Computed values

crystal & symmetry & case & method & remark & result \\
\hline
reaction CoCp(CO)2* → Co(cyclo[CCHCHCHCH])(CO)2* + H* on Si-terminated CoSi2(111) precovered with 5.4 CH3 per nm² & - & cell cross-section 1.49 nm^2 & RPBE//rev-vdW-DF2 & the surface itself rearranges; the reactant is unbound in this method, so this means little & forward activation barrier from the adsorbed reactant 0.84 eV \\
adsorbate-free Ir (111) facet & - & F atom (bonded to Ir of the surface) of the adsorbed product of the step WF6 → WF5* + F*, surface concentration Γ = 0.98 nm⁻² & r²SCAN on r²SCAN+rVV10 geometries & the product may have lower forms & ground-state Bader charge of F -0.56 e; Bader charge of F with the core hole (hole charge included) 0.01 e; screening electrons gained by the adsorbate with the core hole (Bader count, which overstates charge transfer) 0.50 \\
4H-SiC & - & interstitial N atom complexed with S incorporated on the C sublattice, C(h) site, total magnetization 0 μ_B (q = +1) and 1 μ_B (q = 0), metastable structure at q = 0 & DD-r²SCAN & one charge is never the lowest (negative U) & ε(0/+1) − E$_{v}$ 3.04 eV; E$_{c}$ − ε(0/+1) 0.47 eV \\
aqueous oxalic acid attack breaking the Mo-O bond of MoO$_{2}$(OH)-OMoO$_{2}$OH (MoO$_{3}$ cluster model) & - & pathway with the entering group first bound to the metal, at 1 M etchant with 3 more explicit waters & LC-ωPBE-D3(BJ)/SMD//B3LYP-D4 & this method missed its lab check; includes the metal's uptake of water; the metal may hold too few waters; forms with a further bridge, which can be much lower, were left out & G(reactant complex) − G(separated reactants) at 25 °C 12.3 kJ/mol; Gibbs free energy change at 25 °C from the separated reactants to transition state 1 (Mo-O bond-forming step) 25.9 kJ/mol; free energy of intermediate 1 (bond not yet cleaved, new ligand other than water bound to the metal) at 25 °C with respect to the separated reactants -13.3 kJ/mol; free energy of intermediate 2, with the bond unbroken and a new non-aqua ligand on the metal centre, relative to the isolated reactants at 25 °C -26.4 kJ/mol; ΔG(TS3, Mo–O cleavage) vs. separated reactants at 25 °C 6.5 kJ/mol; Gibbs energy ΔG of the post-reactive complex relative to the reactants at infinite separation (25 °C) -9.8 kJ/mol \\
Al4Sb3As & P-43m & Li on Al's site, an ordered alloy, with the pure elements as reservoirs & r²SCAN+rVV10 with HSE06 band edges & not checked against measurements & formation energy (E$_{F}$ = E$_{g}$/2) 0.93 eV; most stable charge state with the Fermi level at midgap -2 e \\
MoSe$_{2}$-WSe$_{2}$-MoSe$_{2}$ sandwich structure with AbA-CaC-AcA stacking order from bottom to top & - & stacking written from the bottom layer up, anion sites capitalized, lattice mismatch fully accommodated by strain & rev-vdW-DF2 & not checked against measurements; sensitive to the choice of valence shells & interlayer adhesion energy per interface 22.72 meV/Å² \\
β-Si$_{3}$N$_{4}$(0001) with NH$_{2}$ at 6.0 × 10¹⁴ cm⁻² and NH at 6.0 × 10¹⁴ cm⁻² & - & reaction Al-N-H* + BCl3 → Al-N-BCl2* + HCl (next cycle's ligand exchange; following N-H* + AlMe3 → N-AlMe2* + CH4 and then N-AlMe2* + NH3 → N-AlMe(NH2)* + CH4 and then N-AlMe(NH2)* + NH3 → N-Al(NH2)2* + CH4; the grafted Al is bonded to one N and two NH2 of the surface), slab area 1.50 nm² per cell & r²SCAN+rVV10 & - & vacuum-aligned highest occupied eigenvalue of the slab in the final state without any gas-phase product -5.27 eV; lowest unoccupied energy level of the product slab with respect to vacuum, without any gaseous by-product -1.36 eV; μ$_{after}$ − μ$_{before}$ for the surface in this step (per cell, outward component, without any gaseous product) -0.69 e Å \\
fluorinated beta-Ga$_{2}$O$_{3}$(010), 11.6 F/nm² & - & ligand transfer F* + SiH2Cl2 → Cl* + SiH2FCl, which hands Cl to a top Ga atom (originally bonded to 3 F and 2 O), 1.37 nm^2 surface supercell & RPBE//r²SCAN+rVV10 & r2SCAN+rVV10 missed its lab check on barriers; a lower path may exist; a more strongly bound state lies off this path; the ligand ends on another atom; the surface is metastable, as it has a lower form & largest cumulative energy rise from any state to a later one on the reaction and desorption pathway 0.58 eV \\